r2SCAN+rVV10//rev-vdW-DF2 predicts that the reaction Ni(CH2CHCH2)2* → Ni(CH2CHCH2)* + CH2CHCH2* on Ni/Si-terminated NiSi(111) precovered with 5.2 Cl per nm² (1.16 nm² cell) (remark: the same calculation in rev-vdW-DF2 missed its lab check on clean surfaces' barriers; the layer rearranges into a higher form than its reference, and a lower one may exist; the search may have missed a lower arrangement of the layer; it binds differently on the clean surface) has an ETS(covered) − ETS(clean), both relative to the gas phase of 1.15 eV.

r2SCAN+rVV10 predicts that the polar Pca2₁ phase of Hf0.5Zr0.5O2 with 6.25 cat.% Ba and 6.25 cat.% W (unstressed, a single quasi-random Hf14Zr14Ba2W2O64 supercell, uniform P reversal in which polar and spacer layers trade places) (remark: not checked against measurements) has a polarisation switching barrier of 20.7 meV per formula unit, an energy of the switched state relative to the initial state, with the dopant sites unchanged of -10.5 meV per formula unit and a Psp (half the switching charge along c) of 48.7 μC cm⁻².

r2SCAN+rVV10 predicts that the reaction W-O + H2S → W-SH + H-O of one molecule with one W-O bond in a-WO3 (one bond chosen as representative, 2.02 Å long, coordination 5 O at the attacked W and 2 W at the leaving O, angle at that O 170°) (remark: a learned potential made the glass; its cells are open ones, with large voids) has a calculated Eg(Γ) before the molecule arrives of 2.59 eV and a calculated Eg (supercell, Γ, pre-reaction complex) of 2.16 eV.

DFT-r2SCAN predicts that an In atom (bonded to 5 O; 3.95 Å from the defect) at an O vacancy holding one H (charge -1; as H on metal; the missing O was bonded to 2 In, 1 Ga and 1 Zn; nearest metals Ga at 2.1 Å, In at 2.1 Å, Zn at 2.5 Å, In at 2.5 Å and In at 3.6 Å) in a-InGaZnO (In:Ga:Zn = 3:2:1) (remark: such values missed their lab check, which had only other elements; a learned potential made the glass; metals trap two of the electrons, and in HSE06 such forms are almost never as stable as charge +1; includes a lasting rearrangement of the glass) has a ¹¹⁵In nuclear quadrupole coupling constant (C_Q) of 246 MHz and an EFG asymmetry parameter η of 0.87.